first transition state in the aqueous cleavage of the Si-Si bond of Si(OH)3-Si(OH)3 (a cluster model of silicon) by HF, 3 further explicit waters, etchant at 1 mol/L, associative path; at this point: Si-F forms by ωB97M-V/SMD//B3LYP-D4 → Wiberg bond index (WBI) for the Si-Si bond to the departing group 0.81, intrinsic atomic orbital (IAO) charge on the Si center 1.47 e, IAO charge q(Si) of the leaving atom 1.45 e, Wiberg bond index of the forming Si–F bond 0.23
second transition state in the aqueous oxidation of the Si-Si bond of SiH2F-SiH3 (a cluster model of silicon) by H2O2 with NH3, 3 further explicit waters, etchant at 1 mol/L, its parts already together, multistep oxidation; at this point: Si-O forms, Si-Si breaks, O-O breaks and H transfer by ωB97M-V/SMD//B3LYP-D4 → Wiberg bond index (WBI) for the Si-Si bond to the departing group 0.70, intrinsic atomic orbital (IAO) charge on the Si center 1.08 e, IAO charge q(Si) of the leaving atom 0.27 e
second transition state in the aqueous oxidation of the Si-Si bond of SiH-Si at a corner of a ten-atom cage cut from silicon and capped with H, as on a (111) face (a cluster model of silicon) by H2O2 with NH3, 3 further explicit waters, etchant at 1 mol/L, its parts already together, multistep oxidation; at this point: Si-O forms, Si-Si breaks and O-O breaks by ωB97M-V/SMD//B3LYP-D4 → Wiberg bond index (WBI) for the Si-Si bond to the departing group 0.63, intrinsic atomic orbital (IAO) charge on the Si center -0.07 e, IAO charge q(Si) of the leaving atom 0.61 e, Wiberg bond index of the forming Si–O bond 0.12
second transition state in the aqueous cleavage of the Si-Si bond of SiF3-Si(SiH3)(GeH3)2 (a cluster model of SiGe) by OH⁻, 3 further explicit waters, etchant at 1 mol/L, associative path; at this point: Si-Si breaks by ωB97M-V/SMD//B3LYP-D4 → Wiberg bond index (WBI) for the Si-Si bond to the departing group 0.20, intrinsic atomic orbital (IAO) charge on the Si center 2.02 e, IAO charge q(Si) of the leaving atom -0.42 e
first intermediate in the aqueous cleavage of the Si-Si bond of SiH3-SiH3 (a cluster model of silicon) by OH⁻, 4 further explicit waters, etchant at 1 mol/L, associative path; at this point: adduct by ωB97M-V/SMD//B3LYP-D4 → Wiberg bond index (WBI) for the Si-Si bond to the departing group 0.97, intrinsic atomic orbital (IAO) charge on the Si center 0.54 e, IAO charge q(Si) of the leaving atom 0.31 e, Wiberg bond index (WBI) for the new Si-O bond 0.35
first intermediate in the aqueous cleavage of the Si-Si bond of SiH(NH2)2-SiH3 (a cluster model of silicon-rich nitride) by F⁻, 3 further explicit waters, etchant at 1 mol/L, associative path; at this point: adduct by ωB97M-V/SMD//B3LYP-D4 → Wiberg bond index (WBI) for the Si-Si bond to the departing group 0.88, intrinsic atomic orbital (IAO) charge on the Si center 1.19 e, IAO charge q(Si) of the leaving atom 0.27 e, Wiberg bond index (WBI) for the new Si-F bond 0.35
transition state in the aqueous cleavage of the Si-Si bond of SiH(SiH3)2-SiH3 (a cluster model of silicon) by HF, 2 further explicit waters, etchant at 1 mol/L, direct path with no adduct; at this point: Si-F forms, Si-Si breaks and 3 H transfers by ωB97M-V/SMD//B3LYP-D4 → Wiberg bond index (WBI) for the Si-Si bond to the departing group 0.20, intrinsic atomic orbital (IAO) charge on the Si center 0.65 e, IAO charge q(Si) of the leaving atom -0.15 e, Wiberg bond index of the forming Si–F bond 0.52
Int2 of Si-Si bond breaking in SiH2(SiH3)-SiH3 by OH⁻ in aqueous solution (cluster model of silicon), 2 further explicit waters, etchant at 1 mol/L, associative path; at this point: with the bond broken and a new group on the center by ωB97M-V/SMD//B3LYP-D4 → Wiberg bond index (WBI) for the Si-Si bond to the departing group 0.03, intrinsic atomic orbital (IAO) charge on the Si center 0.84 e, IAO charge q(Si) of the leaving atom -0.25 e, Wiberg bond index (WBI) for the new Si-O bond 0.75
second transition state in the aqueous cleavage of the Si-Si bond of SiH2(NH2)-SiH3 (a cluster model of silicon-rich nitride) by water, 3 further explicit waters, in pure water, associative path; at this point: Si-Si breaks by ωB97M-V/SMD//B3LYP-D4 → Wiberg bond index (WBI) for the Si-Si bond to the departing group 0.07, intrinsic atomic orbital (IAO) charge on the Si center 1.31 e, IAO charge q(Si) of the leaving atom -0.28 e
the second transition state in the aqueous cleavage of the Si-Si bond of SiF3-Si(OH)3 (a cluster model of silicon) by OH⁻, 3 further explicit waters, etchant at 1 mol/L, associative path; at this point: Si-Si breaks and H transfer by ωB97M-V/SMD//B3LYP-D4 → Wiberg bond index (WBI) for the Si-Si bond to the departing group 0.18, intrinsic atomic orbital (IAO) charge on the Si center 2.04 e, IAO charge q(Si) of the leaving atom 0.94 e
the first transition state in the aqueous cleavage of the Si-Si bond of Si(SiH3)(OH)2-SiH3 (a cluster model of silicon) by OH⁻, 6 further explicit waters, etchant at 1 mol/L, associative path; at this point: Si-O forms and 2 H transfers by ωB97M-V/SMD//B3LYP-D4 → Wiberg bond index (WBI) for the Si-Si bond to the departing group 0.93, intrinsic atomic orbital (IAO) charge on the Si center 1.06 e, IAO charge q(Si) of the leaving atom 0.33 e, Wiberg bond index of the forming Si–O bond 0.10
first transition state in the aqueous cleavage of the Si-Si bond of SiF3-SiH2CH3 (a cluster model of carbon-doped silicon) by OH⁻, 3 further explicit waters, etchant at 1 mol/L, associative path; at this point: Si-O forms and 2 H transfers by ωB97M-V/SMD//B3LYP-D4 → Wiberg bond index (WBI) for the Si-Si bond to the departing group 0.92, intrinsic atomic orbital (IAO) charge on the Si center 1.63 e, IAO charge q(Si) of the leaving atom 0.58 e, Wiberg bond index of the forming Si–O bond 0.17
third transition state in the aqueous cleavage of the Si-Si bond of SiF2-Si on an edge of a ten-atom cage cut from silicon and capped with H, as on a (100) face (a cluster model of silicon) by water (helped by NH3), 3 further explicit waters, etchant at 1 mol/L, associative path; at this point: Si-Si breaks by ωB97M-V/SMD//B3LYP-D4 → Wiberg bond index (WBI) for the Si-Si bond to the departing group 0.10, intrinsic atomic orbital (IAO) charge on the Si center 1.62 e, IAO charge q(Si) of the leaving atom -0.42 e
the intermediate in the aqueous oxidation of the Si-Si bond of SiF3-SiH2CH3 (a cluster model of carbon-doped silicon) by peracetic acid, 3 further explicit waters, etchant at 1 mol/L, multistep oxidation; at this point: adduct by ωB97M-V/SMD//B3LYP-D4 → Wiberg bond index (WBI) for the Si-Si bond to the departing group 0.86, intrinsic atomic orbital (IAO) charge on the Si center 1.63 e, IAO charge q(Si) of the leaving atom 0.53 e, Wiberg bond index (WBI) for the new Si-O bond 0.49
transition state in the aqueous cleavage of the Si-Si bond of SiH3-SiH3 (a cluster model of silicon) by HF2⁻, 6 further explicit waters, etchant at 1 mol/L, direct path with no adduct; at this point: Si-F forms, Si-Si breaks and 2 H transfers by ωB97M-V/SMD//B3LYP-D4 → Wiberg bond index (WBI) for the Si-Si bond to the departing group 0.12, intrinsic atomic orbital (IAO) charge on the Si center 1.02 e, IAO charge q(Si) of the leaving atom -0.08 e, Wiberg bond index of the forming Si–F bond 0.57
first intermediate in the aqueous cleavage of the Si-Si bond of SiH(SiH3)(OH)-SiH3 (a cluster model of silicon) by F⁻ with NH4⁺, 3 further explicit waters, etchant at 1 mol/L, its parts already together, associative path; at this point: adduct by ωB97M-V/SMD//B3LYP-D4 → Wiberg bond index (WBI) for the Si-Si bond to the departing group 0.96, intrinsic atomic orbital (IAO) charge on the Si center 0.69 e, IAO charge q(Si) of the leaving atom 0.34 e, Wiberg bond index (WBI) for the new Si-F bond 0.18
intermediate in the aqueous cleavage of the Si-Si bond of SiH(SiH3)2-SiH3 (a cluster model of silicon) by water, 6 further explicit waters, in pure water, associative path; at this point: adduct by ωB97M-V/SMD//B3LYP-D4 → Wiberg bond index (WBI) for the Si-Si bond to the departing group 0.96, intrinsic atomic orbital (IAO) charge on the Si center 0.36 e, IAO charge q(Si) of the leaving atom 0.34 e, Wiberg bond index (WBI) for the new Si-O bond 0.36
second transition state in the aqueous oxidation of the Si-Si bond of Si(OH)3-SiH2OH (a cluster model of silicon) by peracetic acid, 3 further explicit waters, etchant at 1 mol/L, multistep oxidation; at this point: Si-O forms, Si-Si breaks and O-O breaks by ωB97M-V/SMD//B3LYP-D4 → Wiberg bond index (WBI) for the Si-Si bond to the departing group 0.69, intrinsic atomic orbital (IAO) charge on the Si center 1.50 e, IAO charge q(Si) of the leaving atom 0.85 e, Wiberg bond index of the forming Si–O bond 0.23